{"compound": "Ca4GaN", "space_group": "Cmcm, No. 63", "method": "r2SCAN+rVV10", "net moment μ_net of the free-standing layer [μB per formula unit]": 0.16, "layer thickness between outermost atomic planes [Å]": 6.51, "d_interlayer (bulk) [Å]": 9.05, "shortest interlayer contact [Å]": 3.55}
{"compound": "Al2SbAs", "space_group": "P-4m2, No. 115", "system": "Al vacancy diffusion, ion charge: 3, path: the easiest", "method": "r2SCAN+rVV10 on a learned potential's paths", "barrier height for migration [eV]": 1.28}
{"compound": "Ba3ThSe5S2", "space_group": "Imm2, No. 44", "method": "r2SCAN+rVV10", "cell volume per atom [A^3/atom]": 31}
{"compound": "C7H17EuO11", "space_group": "P-1, No. 2", "system": "neutral C vacancy (VC), Wyckoff position 2i (0.28, 0.61, 0.2), C-rich limit", "method": "r2SCAN+rVV10", "unrelaxed defect formation energy [eV]": 8.14, "total moment difference (final − initial) [μB]": 0.0}
{"compound": "diamond cubic Si", "space_group": "Fd-3m", "system": "interstitial C next to interstitial H", "method": "HSE06 hybrid DFT", "pairing energy (isolated defects minus complex) for C_i^0 + H_i^1+ → (C_i-H_i)^1+ [eV]": 2.40, "pairing energy (isolated defects minus complex) for C_i^0 + H_i^0 → (C_i-H_i)^0 [eV]": 2.76, "pairing energy (isolated defects minus complex) for C_i^0 + H_i^1- → (C_i-H_i)^1- [eV]": 2.35}
{"compound": "MgHg4Te5", "space_group": "I-4m2, No. 119", "system": "(001) surface plane, outermost layer half a plane of Hg, subsurface Te, Hg, Te, Hg, Te and Hg, from the bulk band edges", "method": "r2SCAN+rVV10", "IP [eV]": 5.0}
{"compound": "Nd(IO3)3", "space_group": "P21/c", "system": "N on O's site, site 4e at 0.36 0.09 0.95", "method": "r2SCAN with HSE06 band edges", "remark": "further charges may be stable; 4f levels left out", "transition level ε(3+/1+) measured from the VBM [eV]": 1.82, "transition level ε(3+/1+) measured down from the CBM [eV]": 3.09, "transition level ε(0/1-) measured from the VBM [eV]": 2.04, "transition level ε(0/1-) measured down from the CBM [eV]": 2.87}
{"compound": "Ru0.75Cr0.25Si", "space_group": "P213, No. 198", "system": "randomly mixed alloy", "method": "r2SCAN meta-GGA", "mean abs. μ_spin in Ru spheres [μB]": 0.05, "mean abs. μ_spin in Cr spheres [μB]": 2.00}